Simulation summary

Calculations on an O atom (neighbours Zn at 1.97 Å (which has 4 O), Zn at 1.99 Å (4 O), In at 2.16 Å (6 O), In at 2.24 Å (6 O); H at 2.16 Å; 2.16 Å from the defect) at interstitial H (charge 0; as H on metal; nearest metals Zn at 1.8 Å, Ga at 2.6 Å, Zn at 2.8 Å, In at 2.8 Å and In at 3.1 Å) in non-crystalline In–Ga–Zn oxide with [In]:[Ga]:[Zn] = 4:2:3 with HSE06 on r²SCAN geometries (remark: a learned potential made the glass; the structure isn't a minimum in HSE06; this form is never the stable one in HSE06) yield a Fermi contact coupling A_iso of ¹⁷O of -68.0 MHz, a smallest-magnitude principal component of the oxygen-17 hyperfine interaction of -43.0 MHz, a ¹⁷O HFC tensor principal value of intermediate magnitude of -43.0 MHz and a principal ¹⁷O HFCC (largest in magnitude) of -118 MHz.
With CCSD(T)//ωB97X-D3(BJ), we obtain for the gas-phase dissociation CF3Cl → CF3 + Cl (remark: not checked against measurements) a BDE at 0 K of 3.68 eV.
With DFT-HSE06, we obtain for nitrogen substituting for oxygen in amorphous indium zinc oxide with In:Zn = 1:5 (3-site mean, cations around the defect anion: 2 In and 2 Zn, E_C − E_F = 0, ref. ½N2 and ½O2) (remark: a learned potential made the glass; not checked against measurements, and a related check on crystals missed; a single hole may be bound too weakly) a defect formation energy E^f[X^q] for q = 0 of 4.69 eV.
With LAK on r²SCAN geometries, we obtain for crystalline SiGe (F-43m) containing 6.25 In_Si impurities per hundred Si sites (1.5×10²¹ cm⁻³) (neutral dopants arranged periodically in an ordered alloy, fixed undoped r2SCAN cell, without spin-orbit interaction) (remark: not checked against measurements) an E_VBM − E_F (pristine host, rigid bands, equal hole concentration) of 0.442 eV and an electronic density of states at E_F from the undoped band structure, held rigid with the same number of valence band holes of 5.6e+21 per eV per cm³.
Calculations on an O atom (bonded to 2 In and 2 Zn; 3.85 Å from the defect) at interstitial H (charge -1; as H on metal; nearest metals Zn at 1.7 Å, In at 1.8 Å, Zn at 2.5 Å, In at 2.8 Å and Zn at 3.3 Å) in amorphous indium zinc oxide with an atomic In:Zn ratio of 1:1 with DFT-r2SCAN (remark: such values missed their lab check; a learned potential made the glass; usually not the lowest form at this charge) yield a C_Q(¹⁷O) of -2.54 MHz and an electric-field-gradient (EFG) asymmetry η of 0.21.
With PBEsol ΔSCF on r²SCAN+rVV10 geometries, we obtain for a C atom (in C8H10O2Ru; bonded to 2 H, C and Ru; one of 2 alike) of the adsorbed product of the step Ru(dmbd)(CO)3 → Ru(dmbd)(CO)2* + CO* (dmbd = 2,3-dimethylbutadiene) on bare W(110) (coverage 0.88 per nm²) (remark: not checked against measurements; the product may have lower forms) a core-level C 1s binding-energy shift (relative to C bonded to 2 H, C and Ru in gaseous Ru(dmbd)(CO)3, after adding the adsorbate-free surface's work function) of -1.58 eV.
With r²SCAN-D4//ωB97X-D3(BJ), we obtain for the gas-phase DEA channel MoO2Cl(NH2) + e⁻ → MoO2Cl + NH2⁻ (remark: not checked against measurements) a thermodynamic threshold (T = 0 K) of 3.39 eV.
Calculations on an oxygen interstitial in 4H-carborundum (4H polytype, charge 0, Cs symmetry, local vibrational mode: the only one, an asymmetric C-O-Si stretch) with HSE06 at r²SCAN's lattice yield a harmonic vibrational frequency of 1309 cm^-1.
Calculations on Y-doped zinc-blende Ga0.75Sc0.25N (4.17% of cations replaced) (zero external stress, random alloy modelled by one Ga34Sc12Y2N48 SQS) with r²SCAN+rVV10 (remark: the same calculation in HSE06 missed its lab check) yield a calculated band gap (counting any defect levels) of 2.66 eV.
With LAK, we obtain for La-substituted Si site in an a-SiO2 stack with Mo(110) electrodes on both sides and 1.8 more O per square nanometre (in the a-SiO2 dielectric, 3.9 Å from the terminating plane of the electrode at interface 1, first shell of 4 O, density per area 8.9×10¹³ cm⁻²) (remark: one site in one model; the defect moves or rebonds away from this site) an electrons donated by the defect to the electrode (Bader) of -0.44 and an atoms-in-molecules (AIM) net charge on the lanthanum atom of 2.21 e.
Calculations on an In atom (bonded to 6 O; 3.87 Å from the defect) at an O vacancy holding one H (charge -1; as H on metal; the missing O was bonded to 3 In; nearest metals In at 1.8 Å, In at 1.9 Å, In at 2.2 Å, In at 3.5 Å and In at 3.5 Å) in In2O3 in the amorphous state with DFT-r2SCAN (remark: not checked against measurements; a learned potential made the glass; it may ionize in a larger cell; metals trap two of the electrons, and in HSE06 such forms are almost never as stable as charge +1; without the cell's charged background, about 0.2 eV higher per unit of positive charge; with the core hole its sign may differ) yield an In 1s binding energy shift in the initial-state approximation, relative to the In mean in the pristine film of -0.10 eV and an initial-state In 1s core-level binding energy shift relative to the same atom in the defect-free structure of 0.02 eV.
With DFT-PBEsol, we obtain for the antipolar Pbca phase of ZrO2 with Sc substituted on 6.25% of the cation sites and 1.56% of the O sites vacant for charge compensation (ε_xx = ε_yy = +1% referred to the polar phase's (111) plane, this phase's own lowest-energy orientation, one SQS realization, Zr30Sc2O63) (remark: not checked against measurements) a smallest pseudocubic lattice constant of 5.047 angstrom, an intermediate-length cell edge in the pseudocubic setting of 5.109 angstrom and a pseudocubic long-axis length of 5.257 angstrom.
Calculations on an O atom (bonded to 2 In and 1 Zn; 3.42 Å from the defect) at an O vacancy (charge 0; the missing O was bonded to 3 In; nearest metals In at 1.4 Å, In at 2.1 Å, In at 2.2 Å, In at 3.2 Å and In at 3.6 Å) in non-crystalline In–Ga–Zn oxide with [In]:[Ga]:[Zn] = 10:1:1 with DFT-r2SCAN (remark: not checked against measurements; a learned potential made the glass; with the core hole its sign may differ) yield an O 1s binding energy shift in the initial-state approximation, relative to the O mean in the pristine film of -0.63 eV and an initial-state O 1s core-level binding energy shift relative to the same atom in the defect-free structure of -0.13 eV.
Calculations on an O atom (neighbours Zn at 1.87 Å (which has 4 O), Zn at 1.90 Å (3 O), Zn at 1.91 Å (4 O); 2.73 Å from the defect) at an O vacancy (charge +1; the missing O was bonded to 4 Zn; nearest metals Zn at 1.9 Å, Zn at 2.0 Å, Zn at 2.8 Å, Zn at 2.9 Å and Zn at 3.2 Å) in non-crystalline In–Ga–Zn oxide with [In]:[Ga]:[Zn] = 1:3:6 with DFT-r2SCAN (remark: not checked against measurements; a learned potential made the glass; this form is never the stable one in HSE06) yield a Fermi contact coupling A_iso of ¹⁷O of -52.7 MHz, a smallest-magnitude principal component of the oxygen-17 hyperfine interaction of -39.1 MHz, a ¹⁷O HFC tensor principal value of intermediate magnitude of -39.4 MHz and a principal ¹⁷O HFCC (largest in magnitude) of -79.6 MHz.
Calculations on HfPdSi [Pnma, No. 62] (structure optimized with r2SCAN, axes chosen so that c > a > b) with PBEsol + Boltzmann transport with a constant mean free path (remark: not checked against measurements; its Fermi surface is small, so slight doping could change this greatly) yield a transverse Lorentz-force magnetoresistance Δρ/ρ (mean over three axes, B × MFP = 100 T nm) of 6.0 %, a transverse Lorentz-force magnetoresistance Δρ/ρ (mean over three axes, B × MFP = 1000 T nm) of 160 %, an orbital magnetoresistance with field parallel to current (average of three axes, B times mean free path = 100 T nm) of 1.6 % and an orbital magnetoresistance with field parallel to current (average of three axes, B times mean free path = 1000 T nm) of 19 %.
Calculations on 4H-SiC:N (P63mc, 1.56% of Si sites, [N] = 7.6×10²⁰ cm⁻³) (ordered array of neutral impurities on quasi-cubic (k) sites, 4 nearest-neighbor C, pure host's r2SCAN lattice, local symmetry C_1h, spin-orbit coupling neglected) with LAK on r²SCAN geometries (remark: not checked against measurements; another form is close in energy, and other methods may prefer it) yield a host-core-aligned shift of the conduction band minimum (CBM) with doping of 0.007 eV, a band-unfolding weight of the CBM state of 84 %, a N-projected weight of the conduction-band edge of 1.7 % and an exchange splitting of the conduction band minimum (minority minus majority spin) of 0.019 eV.
Calculations on the polar Pca2₁ phase of ZrO2 with 3.12 cat.% Ni and compensating vacancies on 1.56% of O sites (zero external stress, single Zr31NiO63 SQS cell, lowest-lying free (unconstrained) switching path found, 32-f.u. cell) with DFT-r2SCAN (remark: not checked against measurements; its saddle is one of uniform reversal) yield a ΔE_sw (switching barrier) of 31.9 meV per formula unit.
Calculations on an O atom (bonded to 2 In and 2 Ga; to 1 In, 2 Ga and 1 Zn without the defect; 2.46 Å from the defect) at interstitial H (charge -1; as H on metal; nearest metals Zn at 1.7 Å, Ga at 1.8 Å, Ga at 3.0 Å, Zn at 3.3 Å and Ga at 3.3 Å) in a-InGaZnO4 model prepared by cooling at 3 K/ps with DFT-r2SCAN (remark: such values missed their lab check; a learned potential made the glass; usually not the lowest form at this charge; includes a lasting rearrangement of the glass; the sign means little, as η is near 1) yield a C_Q(¹⁷O) of 3.69 MHz and an electric-field-gradient (EFG) asymmetry η of 0.98.
With B2GP-PLYP-D3(BJ)//ωB97X-D3(BJ), we obtain for the reaction PbOCl(g) → PbCl(g) + O(g) (remark: not checked against measurements) a BDE at 0 K of 2.57 eV.
With r²SCAN+rVV10//rev-vdW-DF2, we obtain for the conversion of adsorbed CH2CH(C)O and adsorbed oxygen into adsorbed CHCH(C)O and adsorbed OH on Rh(211) (remark: the same calculation in rev-vdW-DF2 missed its lab check; the slab's lower magnetic state isn't used) a transition-state energy relative to the separately adsorbed reactants of 1.60 eV.
With PBEsol on HSE06 geometries, we obtain for B on Si's site next to interstitial Cu in α-quartz SiO2 [P3221] (charge -1, spin 1/2, about C2 symmetry, nucleus: B with 4 O at 1.43 to 1.51 Å, part of the defect, 2.65 Å from the atom with the most spin) (remark: this charge is never the stable one) an isotropic hyperfine parameter a for ¹¹B of 0.66 MHz, an A_dip(¹¹B) (A∥ = A_iso + 2A_dip) of 0.31 MHz, a nuclear quadrupole coupling constant of ¹¹B of -0.84 MHz and a Voronoi atomic spin population ρ of 0.001 electrons.
Calculations on the reaction TiBr4(g) + 7/2 [AlI3]2(g) + 13/2 H2(g) → Al3Ti(s) + 4 AlBrI2(g) + 13 HI(g) with ωB97M(2) with measured sublimation enthalpies and rev-vdW-DF2's formation energy of the solid (remark: the same calculation in ωB97M-V missed its lab check) yield a ΔH_rxn(298 K) of 14.77 eV.
With ωB97X-D3(BJ), we obtain for gaseous CuH(vtms)⁻ (doublet, anion of: hydrido(vinyltrimethylsilane)copper) a vibrational zero-point energy of 4.281 eV.
Calculations on the gas-phase dissociative ionization e⁻ + nPrCOOH → CH3CH2CHC(O)OH + H⁺ + 2 e⁻ (parent molecule: butyric acid) with B2GP-PLYP-D3(BJ)//ωB97X-D3(BJ) (remark: this method's mean absolute error is over its lab check's limit) yield a thermodynamic threshold (T = 0 K) of 17.47 eV.
Calculations on perovskite-phase CaTiO3 with La occupying 3 of the Ca sites and Al occupying 3 of the Ti sites in 8 formula units (constant-strain, single-domain values at 0 K for one stress-free quasirandom P1 structure, pseudocubic axes ordered a ≤ b ≤ c) with DFT-PBEsol (remark: the same calculation in r2SCAN+rVV10 missed its lab check; the perovskite cell's tilts and polarity may come from its cation order; the cell is polar, so this may be a frozen ferroelectric's response; r2SCAN+rVV10 overestimates undoped CaTiO3's permittivity) yield a smallest principal static dielectric constant ε_s,min of 45.4, a middle principal value of the diagonalised static permittivity tensor of 70.2 and a max. principal static k-value of 85.8.
With DFT-HSE06, we obtain for fluorine substituting for oxygen in amorphous indium gallium oxide with In:Ga = 1:5 (site: O, original coordination: 3 Ga (1.85, 1.90, 1.91 Å), Fermi level: CBM, reference states: ½F2 and ½O2) (remark: a learned potential made the glass; not checked against measurements; one site in one model) a defect formation energy E^f[X^q] for q = +1 of 0.72 eV and a defect formation energy E^f[X^q] for q = -1 of 0.75 eV.
With r²SCAN+rVV10, we obtain for a freestanding 6-cation-layer (100) slab cleaved from bulk C2/m β-Ga2O3 (orientation referred to a 12.2 Å × 3.0 Å × 5.8 Å cell, 2×1 periodic cell, after adsorption of 1 H2O per 35 Å² on each face) (remark: not checked against measurements) an interlayer spacing between cation layers 1 and 2 (numbered from the surface, averaged over both faces) of 2.971 angstrom, an interlayer spacing between cation layers 2 and 3 (numbered from the surface, averaged over both faces) of 2.952 angstrom and an interlayer spacing between cation layers 3 and 4 (numbered from the surface, averaged over both faces) of 2.971 angstrom.
Calculations on Lu2Pt [Pnma, No. 62] (structure optimized with r2SCAN, axes chosen so that c > a > b) with r²SCAN + spin-orbit coupling yield a ρλ along the a axis at constant λ of 43.8 ×10⁻¹⁶ Ω m², a ρ₀λ product along b (constant mean free path approximation) of 16.7 ×10⁻¹⁶ Ω m², a ρλ along the c axis at constant λ of 33.3 ×10⁻¹⁶ Ω m² and a resistivity times electron mean free path (same λ for all states, from the directional mean of the conductivity) of 26.6 ×10⁻¹⁶ Ω m².
With B3LYP-D4/C-PCM with 12 explicit outer waters, we obtain for aqueous [Au(C6H5N3)(OH)(H2O)2]²⁺ (square planar, singlet, ligand bound by 1 ring N, protonated at ring N; ligand, in any protonation state: benzotriazole) a d_av(Au–N_ring) of 1.995 angstrom, an average gold–hydroxide bond distance of 1.960 angstrom, a ⟨r(Au–OH2)⟩ of 2.029 angstrom, a number of solute–outer water hydrogen bonds with the solute as donor of 6 and a no. of H-bonds accepted from outer H₂O of 1.
With r²SCAN+rVV10, we obtain for antipolar Pbca HfO2 co-doped with 12.5% Y and 6.25% Ge on the cation sublattice and charge-compensated by 3.12% vacancies on the O sublattice (zero external stress, random alloy modelled by one Hf26Y4Ge2O62 SQS) a Q_Bader(Y), mean of 2.26 e, a Q_Bader(Hf), mean of 2.72 e, a Q_Bader(Ge), mean of 2.49 e and a Q_Bader(O), mean of -1.37 e.
Calculations on the band of the Si-H stretch of SiH bonded to three Si (one mode per cell) at the reacting site after the step SiH2Cl2(g) → SiHCl2* + H* (at two bonded surface atoms (bare Ge and bare Ge)) on H/Si(110) (H-capped everywhere but the reacting site) (1.3 nm² per periodic cell) with r²SCAN+rVV10 (remark: the product may have lower forms) yield a harmonic frequency of 2168 cm^-1, a Morse-corrected vibrational frequency of 2090 cm^-1 and a harmonic frequency ω of the deuterated analog (D for H) of 1559 cm^-1.
Calculations on the gas-phase dissociation SnCl2(OEt) → SnCl(OEt) + Cl with PBE0-D3(BJ)//ωB97X-D3(BJ) (remark: not checked against measurements) yield a BDE at 0 K of 1.89 eV.